epsilon-Cu15Si4 / r2SCAN / ħω_p: 4.16 eV / rms Fermi velocity ⟨v_F²⟩^(1/2): 6.25 ×10⁵ m/s / interconnect figure of merit ρλ: 19.0 ×10⁻¹⁶ Ω m²
MnFe2 [Cmcm] / r2SCAN / ħω_p: 2.53 eV / rms Fermi velocity ⟨v_F²⟩^(1/2): 3.37 ×10⁵ m/s / interconnect figure of merit ρλ: 31.6 ×10⁻¹⁶ Ω m² / minimum unscreened plasma frequency: 1.42 eV / highest plasma frequency ω_p in any direction: 3.02 eV / resistivity scaling figure of merit ρλ for the best axis: 22.5 ×10⁻¹⁶ Ω m²
SrSn2Bi [P4/mmm, tetragonal] / r2SCAN+rVV10 / ħω_p: 6.93 eV / rms Fermi velocity ⟨v_F²⟩^(1/2): 9.56 ×10⁵ m/s / interconnect figure of merit ρλ: 10.7 ×10⁻¹⁶ Ω m² / minimum unscreened plasma frequency: 6.30 eV / highest plasma frequency ω_p in any direction: 8.06 eV / resistivity scaling figure of merit ρλ for the best axis: 8.32 ×10⁻¹⁶ Ω m²
Y3Mg2Pt3In [Amm2] / r2SCAN / ħω_p: 3.54 eV / rms Fermi velocity ⟨v_F²⟩^(1/2): 3.90 ×10⁵ m/s / interconnect figure of merit ρλ: 16.7 ×10⁻¹⁶ Ω m² / minimum unscreened plasma frequency: 2.43 eV / highest plasma frequency ω_p in any direction: 4.88 eV / resistivity scaling figure of merit ρλ for the best axis: 9.41 ×10⁻¹⁶ Ω m²
SrSeBr [Cmce, orthorhombic] / r2SCAN+rVV10 / ħω_p: 3.79 eV / rms Fermi velocity ⟨v_F²⟩^(1/2): 10.3 ×10⁵ m/s / interconnect figure of merit ρλ: 42.6 ×10⁻¹⁶ Ω m² / minimum unscreened plasma frequency: 0.04 eV / highest plasma frequency ω_p in any direction: 6.36 eV / resistivity scaling figure of merit ρλ for the best axis: 17.2 ×10⁻¹⁶ Ω m²
HfZrIr4Zn2 [P4/mmm, tetragonal] / r2SCAN / ħω_p: 2.23 eV / rms Fermi velocity ⟨v_F²⟩^(1/2): 6.48 ×10⁵ m/s / interconnect figure of merit ρλ: 68.5 ×10⁻¹⁶ Ω m² / minimum unscreened plasma frequency: 2.21 eV / highest plasma frequency ω_p in any direction: 2.28 eV / resistivity scaling figure of merit ρλ for the best axis: 65.3 ×10⁻¹⁶ Ω m²
Cu4Sb [I4/m, tetragonal] / r2SCAN / ħω_p: 6.90 eV / rms Fermi velocity ⟨v_F²⟩^(1/2): 9.54 ×10⁵ m/s / interconnect figure of merit ρλ: 10.2 ×10⁻¹⁶ Ω m² / minimum unscreened plasma frequency: 6.56 eV / highest plasma frequency ω_p in any direction: 7.07 eV / resistivity scaling figure of merit ρλ for the best axis: 9.86 ×10⁻¹⁶ Ω m²
MnTi2Te4 [C2/m] / r2SCAN / ħω_p: 1.25 eV / rms Fermi velocity ⟨v_F²⟩^(1/2): 2.59 ×10⁵ m/s / interconnect figure of merit ρλ: 91.9 ×10⁻¹⁶ Ω m² / minimum unscreened plasma frequency: 0.99 eV / highest plasma frequency ω_p in any direction: 1.39 eV / resistivity scaling figure of merit ρλ for the best axis: 75.7 ×10⁻¹⁶ Ω m²
Zr5Ag [P4/mmm, tetragonal] / r2SCAN / ħω_p: 3.67 eV / rms Fermi velocity ⟨v_F²⟩^(1/2): 3.25 ×10⁵ m/s / interconnect figure of merit ρλ: 13.2 ×10⁻¹⁶ Ω m² / minimum unscreened plasma frequency: 2.69 eV / highest plasma frequency ω_p in any direction: 4.07 eV / resistivity scaling figure of merit ρλ for the best axis: 10.6 ×10⁻¹⁶ Ω m²
Ba5SrPd [Immm] / r2SCAN / ħω_p: 1.79 eV / rms Fermi velocity ⟨v_F²⟩^(1/2): 3.13 ×10⁵ m/s / interconnect figure of merit ρλ: 50.3 ×10⁻¹⁶ Ω m² / minimum unscreened plasma frequency: 1.32 eV / highest plasma frequency ω_p in any direction: 2.11 eV / resistivity scaling figure of merit ρλ for the best axis: 37.3 ×10⁻¹⁶ Ω m²
BaYGa2 [P4/mmm, tetragonal] / r2SCAN / ħω_p: 4.46 eV / rms Fermi velocity ⟨v_F²⟩^(1/2): 5.98 ×10⁵ m/s / interconnect figure of merit ρλ: 16.0 ×10⁻¹⁶ Ω m² / minimum unscreened plasma frequency: 3.17 eV / highest plasma frequency ω_p in any direction: 4.98 eV / resistivity scaling figure of merit ρλ for the best axis: 13.1 ×10⁻¹⁶ Ω m²
YNb3Fe8 [P3m1] / r2SCAN / ħω_p: 2.51 eV / rms Fermi velocity ⟨v_F²⟩^(1/2): 2.14 ×10⁵ m/s / interconnect figure of merit ρλ: 18.3 ×10⁻¹⁶ Ω m² / minimum unscreened plasma frequency: 2.36 eV / highest plasma frequency ω_p in any direction: 2.58 eV / resistivity scaling figure of merit ρλ for the best axis: 18.1 ×10⁻¹⁶ Ω m²
Sc3Ir2Cu [P4/mmm, tetragonal] / r2SCAN / ħω_p: 4.72 eV / rms Fermi velocity ⟨v_F²⟩^(1/2): 6.01 ×10⁵ m/s / interconnect figure of merit ρλ: 13.9 ×10⁻¹⁶ Ω m² / minimum unscreened plasma frequency: 4.40 eV / highest plasma frequency ω_p in any direction: 5.31 eV / resistivity scaling figure of merit ρλ for the best axis: 11.2 ×10⁻¹⁶ Ω m²
Li2CeFeH8 [P2/m, monoclinic] / r2SCAN / ħω_p: 0.49 eV / rms Fermi velocity ⟨v_F²⟩^(1/2): 0.75 ×10⁵ m/s / interconnect figure of merit ρλ: 221 ×10⁻¹⁶ Ω m² / minimum unscreened plasma frequency: 0.24 eV / highest plasma frequency ω_p in any direction: 0.62 eV / resistivity scaling figure of merit ρλ for the best axis: 142 ×10⁻¹⁶ Ω m²
Ta6CrGa2 [P-62m, hexagonal] / r2SCAN / ħω_p: 3.86 eV / rms Fermi velocity ⟨v_F²⟩^(1/2): 3.58 ×10⁵ m/s / interconnect figure of merit ρλ: 12.5 ×10⁻¹⁶ Ω m² / minimum unscreened plasma frequency: 2.43 eV / highest plasma frequency ω_p in any direction: 5.73 eV / resistivity scaling figure of merit ρλ for the best axis: 6.07 ×10⁻¹⁶ Ω m²
Sc6AuAl5 [Cmmm, orthorhombic] / r2SCAN / ħω_p: 2.84 eV / rms Fermi velocity ⟨v_F²⟩^(1/2): 3.44 ×10⁵ m/s / interconnect figure of merit ρλ: 22.0 ×10⁻¹⁶ Ω m² / minimum unscreened plasma frequency: 2.24 eV / highest plasma frequency ω_p in any direction: 3.28 eV / resistivity scaling figure of merit ρλ for the best axis: 16.5 ×10⁻¹⁶ Ω m²